Simulation summary

Calculations on an O atom (neighbours Ga at 1.86 Å (which has 4 O), Ga at 1.90 Å (4 O), Zn at 1.93 Å (4 O)) in a-GaZnO (Ga:Zn = 1:1) (defect-free, quenched sample 7, 1 eV broadening, energy scale calibrated to ZnO's measured peak) with r2SCAN with half a core hole (remark: not checked against measurements; a learned potential made the glass) yield a peak cross-section of the O K-edge absorption (1st of 2 peaks) of 1.47 Mb and a peak cross-section of the O K-edge absorption (2nd of 2 peaks) of 1.34 Mb.
With HSE06-D3(BJ)//r2SCAN+rVV10, we obtain for the ligand transfer F* + HCOOH → HCOO* + HF, which hands HCOO to a top Al atom (originally bonded to 2 O and 2 F) on a-Al₂O₃ with an areal fluorine density of 7.2×10¹⁴ cm⁻² (1.11 nm² cell) (remark: not checked against measurements; one patch of a glass that a learned potential made; the ligand ends on another atom; the surface is metastable, as it has a lower form) a reaction energy (from the separated reactants to the separated products) of 0.05 eV.
With RPBE//rev-vdW-DF2, we obtain for the reaction SiClCH3* → CH3* + SiCl* on Si/Ti-terminated C54-TiSi2(131) (axes a < b < c) (remark: not checked against measurements) a reaction energy (each species adsorbed separately) of 0.10 eV.
Calculations on the reaction Zn-O + CH3OH → Zn-OCH3 + H-O of one molecule with one Zn-O bond in amorphous phase of InGaZnO₄ (at one 1.99 Å bond picked as typical, with the attacked Zn bonded to 5 O, and the leaving O to 3 Zn and 1 Ga at angles of 101°, 105° and 132° to the bond, at the transition state) with r2SCAN+rVV10 (remark: a learned potential made the glass; other bonds change too; a higher saddle may lie on the way) yield an imaginary wavenumber with the rest of the glass held still of 188 cm-1, a distance from the attacked Zn to the leaving O of 2.80 Å, a distance from the attacked Zn to the molecule's O of 2.04 Å, a distance from the molecule's O to the transferred H of 1.01 Å and a distance from the leaving O to the transferred H of 1.55 Å.
Calculations on an O atom (bonded to 2 Ga and 1 Zn; 2.72 Å from the defect) at an O vacancy holding two H (charge +2; as one H on metal and a hydroxyl; the missing O was bonded to 3 Ga; nearest metals Ga at 1.5 Å, Zn at 2.9 Å, Ga at 3.0 Å, Ga at 3.0 Å and Ga at 3.0 Å) in amorphous 1:4:1 indium-gallium-zinc oxide with DFT (r2SCAN) (remark: not checked against measurements; a learned potential made the glass; includes a lasting rearrangement of the glass; without the cell's charged background, about 0.2 eV higher per unit of positive charge; with the core hole its sign may differ) yield an initial-state O 1s binding-energy shift (relative to its element's mean in the defect-free film) of 0.39 eV and an initial-state O 1s binding-energy shift (relative to the same atom without the defect) of 0.07 eV.
With rev-vdW-DF2, we obtain for Ni(NO)* dissociation to Ni* + NO* over Al-terminated NiAl(100) (remark: this method missed its lab check) an activation barrier from the adsorbed reactant of 0.92 eV.
With r2SCAN+rVV10, we obtain for the ligand transfer F* + SiHCl(CH3)2 → Cl* + SiHF(CH3)2, which hands Cl to a top Ga atom (originally bonded to 5 F) on amorphous-phase GaF₃ (1.39 nm² cell) (remark: one site of one small amorphous model) a length of the new Cl-Ga bond in the product of 2.08 Å.
Calculations on initially clean Si(111)-(2×2) adatom–rest-atom surface after adsorption of 1.3 F atoms per nm² (1.53 nm² cell) with r2SCAN+rVV10 (remark: this method missed its lab check on level shifts) yield a highest occupied level of the slab's upper half (relative to vacuum) of -5.29 eV and a lowest unoccupied level of the slab's upper half (relative to vacuum) of -4.61 eV.
With PBEsol ΔSCF on r2SCAN+rVV10 geometries, we obtain for a C atom (in C8H13Pt; bonded to 3 H and C) of the adsorbed product of the step Pt(MeCp)Me3 → Pt(MeCp)Me2* + Me* on bare Al(111) (coverage 0.91 per nm²) (remark: not checked against measurements; the product may have lower forms; the hole is probably overscreened in this small cell; a charge-transfer final state, so the main line may lie higher) a core-level C 1s binding-energy shift (relative to C bonded to 3 H and C in gaseous Pt(MeCp)Me3, after adding the adsorbate-free surface's work function) of -1.10 eV.
With r2SCAN+rVV10, we obtain for a gain peak (mostly the antisymmetric C-H stretch of CH3 bonded to N; the higher in wavenumber of 2 such) in the infrared difference spectrum (after less before, reacting groups only, field normal to the surface, 20 cm-1 line width) of the step Ti(NMe2)4 → Ti(NMe2)3* + NMe2* on bare Ru(0001) (1.0 nm² cell) (remark: such values missed their lab check in r2SCAN+rVV10; the product may have lower forms) a harmonic wavenumber of 3035 cm-1.
With DD-PBE0 on HSE06 geometries, we obtain for Os on the Ti site in rutile (titanium(IV) oxide) (charge +2, spin 1, about C2h symmetry, nucleus: O with 3 Ti at 1.90 to 1.97 Å, 5.44 Å from the atom with the most spin, mean of 2 alike) an isotropic ¹⁷O hyperfine coupling a of -1.15 MHz, an axial ¹⁷O hyperfine coupling b (A∥ = a + 2b) of -0.09 MHz, a quadrupole coupling eQVzz/h of ¹⁷O of 1.41 MHz and a net spin on the atom (in its Voronoi cell) of 0.001 electrons.
Calculations on a Cl atom (in Cl5Si2; bonded to Si; one of 4 alike) of the adsorbed product of the step O-H* + Si2Cl6 → O-Si(SiCl3)Cl2* + HCl (SiCl3 = trichlorosilyl) on hydroxylated cubic bixbyite In₂O₃(111) (3.4 bridging OH/nm²) (coverage 0.56 per nm²) with r2SCAN ΔSCF on r2SCAN+rVV10 geometries (remark: not checked against measurements; the product may have lower forms) yield a core-level Cl 2p3/2 binding-energy shift (relative to Cl bonded to Si in gaseous Si2Cl6) of -2.38 eV, an initial-state part of the Cl 2p3/2 shift (relative to Cl bonded to Si in gaseous Si2Cl6) of -1.40 eV and a final-state (screening) part of the Cl 2p3/2 shift (relative to Cl bonded to Si in gaseous Si2Cl6) of -0.98 eV.